Crystal, Symmetry, Method, Result
orthorhombic Y-Sc-In compound YSc₃In₄, "Pmma, #51", DFT-r2SCAN, avg. Bader charge (Y) 1.32 e; avg. Bader charge (Sc) 1.28 e; avg. Bader charge (In) -1.29 e
triclinic iron titanium trioxide (FeTiO₃), "P1, #1", r²SCAN+U, avg. Bader charge (Fe) 1.51 e; avg. Bader charge (Ti) 2.35 e; avg. Bader charge (O) -1.29 e
rhombohedral Ti₄C₃P, "R3̄m, #166", DFT-r2SCAN, avg. Bader charge (Ti) 1.72 e; avg. Bader charge (C) -1.87 e; avg. Bader charge (P) -1.28 e
CaZn2In2, I4/mmm, DFT-r2SCAN, avg. Bader charge (Ca) 1.41 e; avg. Bader charge (Zn) -0.48 e; avg. Bader charge (In) -0.23 e
monoclinic Mg-Ni-Sn compound Mg₂Ni₂Sn, "C2/c, #15", DFT-r2SCAN, avg. Bader charge (Mg) 1.57 e; avg. Bader charge (Ni) -1.22 e; avg. Bader charge (Sn) -0.71 e
monoclinic La-Zn-In compound La₄Zn₃In₅, "Pm, #6", DFT-r2SCAN, avg. Bader charge (La) 1.34 e; avg. Bader charge (Zn) -0.54 e; avg. Bader charge (In) -0.75 e
triclinic C₂₄H₂₀Mn₃N₁₀O₁₀, "P1̄, #2", r²SCAN+rVV10, avg. Bader charge (Mn) 1.58 e; avg. Bader charge (C) 0.46 e; avg. Bader charge (O) -1.29 e; avg. Bader charge (N) -0.70 e; avg. Bader charge (H) 0.20 e
monoclinic Sr₂MnCmO₆, "P2₁/c, #14", r²SCAN+U, avg. Bader charge (Sr) 1.62 e; avg. Bader charge (Mn) 1.99 e; average Bader charge of Cm 2.21 e; avg. Bader charge (O) -1.24 e
tetragonal AgTe₂Se, "I4/mmm, #139", r²SCAN+rVV10, avg. Bader charge (Ag) 0.24 e; avg. Bader charge (Te) 0.10 e; avg. Bader charge (Se) -0.43 e
rhombohedral Ti₂Se₂S, "R3̄m, #166", r²SCAN+rVV10, avg. Bader charge (Ti) 1.61 e; avg. Bader charge (Se) -0.85 e; avg. Bader charge (S) -1.53 e
hexagonal FeTa₄S₈ (iron tantalum sulfide), "P6₃/mmc, #194", DFT-r2SCAN, avg. Bader charge (Fe) 1.11 e; avg. Bader charge (Ta) 1.73 e; avg. Bader charge (S) -1.00 e
tetragonal Li₄BaN₂ (lithium barium nitride), "I4₁/amd, #141", DFT-r2SCAN, avg. Bader charge (Li) 0.85 e; avg. Bader charge (Ba) 1.22 e; avg. Bader charge (N) -2.30 e